ωB97M-V/SMD//B3LYP-D4 with 12 explicit outer waters plus a DLPNO-CCSD(T) correction found without them run on the aqueous equilibrium [Ti(C2H3O2)(OH)3(H2O)] + C2H4O2 ⇌ [TiO(C2H3O2)2(H2O)2] + H2O, ligand, in any protonation state: acetate (remark: not checked against measurements, and ωB97M-V/SMD's mean absolute error on binding constants is 1.8 log units) finished: log_10 K (25 °C) = 11.6
r²SCAN+rVV10//rev-vdW-DF2 run on the reaction Cu(dmap)2* → Cu(CH3N(CH3)CH2CH(CH2)O)(dmap)* + H* on Al-terminated θ-CuAl2(001) precovered with 1.6 dmap per nm², 1.83 nm² cell, dmap: 1-dimethylamino-2-propoxide (remark: the same calculation in rev-vdW-DF2 missed its lab check on clean surfaces' barriers; the surface itself rearranges; the layer rearranges into a higher form than its reference, and a lower one may exist; a lower path, on which other bonds change too, may exist) finished: transition-state level on the energy profile, with the gas-phase reactant as zero = -1.02 eV
r²SCAN run on hexagonal GaN, nearest-neighbor H_i–H_i pair, charge 0 (remark: such values missed their lab check, which had only other elements) finished: average change in gallium 2p binding energy from its perfect-crystal value for 3 atoms 2.1 Å from the defect center (initial-state approximation) = 0.09 eV, average change in gallium 2p binding energy from its perfect-crystal value for 3 atoms 2.6 Å from the defect center (initial-state approximation) = 0.09 eV, average change in gallium 2p binding energy from its perfect-crystal value for 2 atoms 3.9 Å from the defect center (initial-state approximation) = -0.04 eV
r²SCAN with HSE06 band edges run on monoclinic HfO2, In_Hf, in the growth that favours it most, with chemical potentials relative to the elements of -2.98 eV for In and -9.21 eV for Hf (remark: not checked against measurements) finished: E_f(q = +1, EF = E_VBM) = 1.35 eV, E_f(q = -1, EF = E_VBM) = 2.90 eV, E_f(q = -3, EF = E_VBM) = 14.43 eV, E_form (EF at midgap) = 0.06 eV
HISS run on N vacancy near the interface of Si3N4 deposited on the polar faces of GaN, 1.4 Å into the amorphous Si3N4 from interface 2, the N face, (000-1), of GaN against Si3N4, total charge +1, reaction: the N vacancy + H2 → 2 H on its cations (remark: one path at one site in one model; the bonds that change differ from those named; not checked against measurements) finished: reverse energy barrier = 1.38 eV
rev-vdW-DF2 run on SiH3Cl on the bare molybdenum (110) surface, coverage 0.89 per nm², intact (remark: the same calculation in r2SCAN+rVV10 missed its lab check; at best metastable, as a reacted form is lower in r2SCAN+rVV10) finished: E_ads (negative for stable adsorption) = -2.52 eV
r²SCAN on r²SCAN+rVV10 geometries run on bare Rh(111), N atom (bonded to 2 H and C, and to Rh of the surface) of intact adsorbed MeNH2, coverage 1.01 per nm² finished: Bader effective charge of nitrogen in the ground state = -1.13 e, q_Bader(N) with the core hole (hole charge included) = -1.26 e, Bader electrons gained by the adsorbate upon core-hole creation (overestimates the charge transfer) = 0.48
r²SCAN run on In dangling bond with two P and one O back bonds near the interface between Al2O3 and In-terminated InP(001), 0.4 Å into the InP from interface 2, the lower cation-terminated (001) face of InP against Al2O3, total charge 0, reaction: In• + H2O → In-OH + H (remark: one path at one site in one model; the released atom ends up bonded, not free; the products have a lower arrangement; not checked against measurements) finished: EFS relative to neutral DB + H2O(g) = 0.37 eV